Simulation summary

clean (110) surface of tungsten, reaction HfCl4 → HfCl3* + Cl* at a full inhibitor layer of butanoic acid (bound by nPrCOOH → C4H7O* + O* + ½ H2; 4.0 per nm²), 1.48 nm² cell
functional: r2SCAN+rVV10
remark: not checked against measurements; a lower path may exist; from a constrained structure, not a true saddle; the inhibitors move aside, over an unknown barrier; the top may be a constrained point on the way into the layer
ΔE‡ relative to the separated reactants: -0.65 eV
increase in TS energy caused by the inhibitor, relative to the uninhibited surface, each at its best site: 2.37 eV

4H-SiC (P63mc), (P_C + C_i) complex, 4H polytype, charge -1, on the C site with 4 Si at 1.88 to 1.90 Å, atom: C with 1 C at 1.47 Å and 3 Si at 1.70 to 1.93 Å, part of the defect
functional: DFT (r2SCAN)
ground-state q_Bader(C): -1.88 e

Cl on O's site in a stack of amorphous HfO2 between TiN(001) electrodes with 5.2 more O per nm², 2.3 Å from the electrode's outer plane at interface 1, at a site bonded to 1 Hf + 1 Ti, 8.6×10¹³ per cm²
functional: hybrid DFT (HSE06)
remark: one site in one model
Bader electrons gained by the electrode from the defect: 0.36
qB(Cl), the net Bader charge: -0.70 e

otherwise H-covered Ge(110), band of the Ge-H stretch of GeH bonded to three Ge (2 modes per cell) at the reacting site before the step GeH3* → GeH* + H2(g) (at two bonded surface atoms (Ge-GeH3 and Ge-H)), 1.4 nm² cell
functional: DFT (PBEsol)
intensity-weighted average harmonic wavenumber: 1982 cm⁻¹